Simulation summary

## PaUC2 (space group R-3m)
r2SCAN results
heat of formation: -0.41 eV atom⁻¹